DFT results

| Crystal | System | Method | Remark | C-13 Fermi contact hyperfine constant A_iso of the most spin-polarized atom, charge state -1 [MHz] |
|---|---|---|---|---|
| C_Si near the interface of SiO2 with the polar (0001) and (000-1) faces of 4H-SiC | 4H-SiC(0001) Si face against SiO2, interface 1, 3.2 Å into the 4H-SiC, 4 C nearest neighbours | HSE | one site in one model; this method missed its lab check | 209.3 |